Computed values

Within GGA-PBEsol, Mg3ZnSe2Te2 (space group R3m) (remark: without LO-TO splitting) is found to have a highest optical phonon frequency at Γ of 314 cm-1.
ordered InP0.6As0.4 (space group C2, No. 5) was studied in PET-MAD-S 1.6 (machine-learned potential) (remark: without LO-TO splitting), where its highest optical phonon frequency at Γ equals 322 cm-1.
Within r²SCAN, WMoCo intermetallic (space group Imm2, No. 44) (remark: without LO-TO splitting) is found to have a highest optical phonon frequency at Γ of 214 cm-1.
Within PET-OMat-S (machine-learned potential), Pt2Mg3 intermetallic (space group P-3m1, No. 164) (remark: without LO-TO splitting) is found to have a highest optical phonon frequency at Γ of 296 cm-1.
the gold vanadium fluoride AuVF6 (space group R-3, No. 148) was studied in GGA-PBEsol (remark: without LO-TO splitting), where its highest optical phonon frequency at Γ equals 594 cm-1.
Ga5N2PAs2 (space group R3m) was studied in PET-MAD-S 1.6 (machine-learned potential) (remark: without LO-TO splitting), where its highest optical phonon frequency at Γ equals 632 cm-1.
Within MACE-MPA-0 (machine-learned potential), Ti2In intermetallic (space group Cmcm, No. 63) (remark: without LO-TO splitting) is found to have a highest optical phonon frequency at Γ of 221 cm-1.
the lutetium iron gallium carbide Lu2FeGaC (space group P4/mmm, No. 123) was studied in PET-OMat-S (machine-learned potential) (remark: without LO-TO splitting), where its highest optical phonon frequency at Γ equals 752 cm-1.
Within PET-OMat-S (machine-learned potential), MgSnPBi (space group I212121, No. 24) (remark: without LO-TO splitting) is found to have a highest optical phonon frequency at Γ of 323 cm-1.
Within LDA, CdHg4Se2Te3 (space group I-4m2, No. 119) (remark: without LO-TO splitting) is found to have a highest optical phonon frequency at Γ of 186 cm-1.
Within rVV10, CAl4Br6O (space group R3m) (remark: without LO-TO splitting) is found to have a highest optical phonon frequency at Γ of 2034 cm-1.
LaAu4Al3 intermetallic (space group P4/mmm, No. 123) was studied in HISS (remark: without LO-TO splitting), where its highest optical phonon frequency at Γ equals 337 cm-1.
Within SevenNet-0 (machine-learned potential), PdNi6Au3Sn2 intermetallic (space group P-3m1, No. 164) (remark: without LO-TO splitting) is found to have a highest optical phonon frequency at Γ of 190 cm-1.
FeMnSb2O8 (space group Cmmm) was studied in PET-OMat-S (machine-learned potential) (remark: without LO-TO splitting), where its highest optical phonon frequency at Γ equals 715 cm-1.
the beryllium cadmium selenide Be2CdSe3 (space group Cc, No. 9) was studied in PET-OMAD-S+D3(BJ) (machine-learned potential) (remark: without LO-TO splitting), where its highest optical phonon frequency at Γ equals 540 cm-1.
Cd8SeTe7 (space group Pmm2) was studied in Stillinger-Weber (force field) (remark: without LO-TO splitting), where its highest optical phonon frequency at Γ equals 230 cm-1.
Within PET-OMat-S (machine-learned potential), TaWIrPt5 intermetallic (space group Amm2, No. 38) (remark: without LO-TO splitting) is found to have a highest optical phonon frequency at Γ of 180 cm-1.
C6H2B2Cl2O4 (space group P-1, No. 2) was studied in HSE06+D3 (remark: without LO-TO splitting), where its highest optical phonon frequency at Γ equals 3260 cm-1.
Within PET-OMat-S (machine-learned potential), the yttrium molybdenum oxide Y6MoO12 (space group R-3, No. 148) (remark: without LO-TO splitting) is found to have a highest optical phonon frequency at Γ of 719 cm-1.
YFe2NiGa4 intermetallic (space group R-3m, No. 166) was studied in GGA-PBEsol (remark: without LO-TO splitting), where its highest optical phonon frequency at Γ equals 263 cm-1.
C10H10Cl2CdN6O2 (space group P-1, No. 2) (at 3 GPa) was studied in r2SCAN+D3(BJ) (remark: without LO-TO splitting), where its highest optical phonon frequency at Γ equals 3537 cm-1.
the vanadium ruthenium germanide V5RuGe2 (space group P-4m2, No. 115) was studied in HSE03 (remark: without LO-TO splitting), where its highest optical phonon frequency at Γ equals 311 cm-1.
Within BEEF-vdW, C5H3At2N (space group Fmm2, No. 42) (remark: without LO-TO splitting) is found to have a highest optical phonon frequency at Γ of 3171 cm-1.
Within MACE-MPA-0 (machine-learned potential), the lanthanum lutetium aluminum oxide LaLuAl2O6 (space group Imm2, No. 44) (remark: without LO-TO splitting) is found to have a highest optical phonon frequency at Γ of 730 cm-1.